Calculated properties

DFT (r2SCAN) gives LuInOSe2 (P4/nmm, no. 129) an effective mass of electrons of 0.17 m_0.